{"formula": "IrSeBr", "sg": "Pnma", "xc": "r2SCAN+rVV10", "formation energy [eV/atom]": -0.3}